DFT results

formula, space group, system, theory, remark, result
lanthanum scandium oxide La3ScO6, Amm2, "(010) surface, thickness t = 9.3 Å", HSE12s+SOC, -, theoretical band gap 3.89 eV
Fe-Co-Ni compound Fe6CoNi3, P4mm, "Ag(Fe) (site 1 of 6), dopant: Ag, 8.33%", GGA-PBEsol, doubtful: it relaxed to a cell whose proportions differ from the given one's by over 8%, density of states within about 0.4 eV of the Fermi level 1.057 states/eV per atom; spin polarisation near the Fermi level -28.65 %; net spin moment of the cell 34.57 μB; largest spin moment on one atom 2.724 μB
Mn8Os2SiGe, C2/m, -, HSE, doubtful: it includes the strain energy of another functional's geometry, energy of mixing from Mn4OsGe and Mn4OsSi in the Cmmm structure -6.023 meV/atom
SrLaAuSTe2(010), Cmcm, thickness t = 7.2 Å, r²SCAN, -, electron affinity 2.91 eV
CaLa2Zn, P4mm, "(110) surface, 10.3 Å film", rev-vdW-DF2, -, density of states within about 0.2 eV of the Fermi level 1.160 states/eV per atom
Ga2Al2BAs5, R3m, -, r²SCAN, -, lattice constant a 3.901 Å; lattice constant c 47.93 Å
InAl2P2As, Cm, -, HSEsol, -, theoretical band gap 2.10 eV
Ba2PdSn6, P-3m1, "(10-10) surface, 11.9 Å film", HSE12s, doubtful: it includes the strain energy of another functional's geometry, surface energy 0.34 J/m2
Sr-Ta-Ir compound SrTaIr, P4/nmm, -, r²SCAN, -, formation energy -0.45 eV/atom
Ni-Au-In compound Ni2AuIn2, P4/mbm, "(100) surface, thickness t = 10.3 Å", GGA-PBEsol, -, surface energy 1.55 J/m2
NiAsO4, I41md, "(100) surface, 9.3 Å film", r²SCAN+rVV10, -, work function 7.47 eV
zirconium tantalum silicide Zr3TaSi2, Fmm2, -, r²SCAN, -, density of states within about 0.4 eV of the Fermi level 0.426 states/eV per atom
Mo2RuSe4, P-1, "Nb substituting for Mo (site 1 of 2), 1 in 8", r²SCAN, -, lattice constant a 6.710 Å; lattice constant b 6.750 Å; lattice constant c 6.807 Å; mean distance from the doped site to its 9 nearest neighbours 2.662 Å; change in volume per atom 0.578 %
La-Ag-Au-Ga compound La2AgAuGa4, Amm2, -, HSE, -, longitudinal speed of sound in a polycrystal 4.027 km/s; transverse speed of sound in a polycrystal 2.318 km/s; elastic Debye temperature 276.6 K
ordered Si0.25Ge0.75S2, I-42m, -, rev-vdW-DF2, -, bulk modulus 33 GPa
RbBr2Cl, P-1, "I substituting for Br (4-fold site), 1 in 12", GGA-PBEsol, -, substitution energy -0.13 eV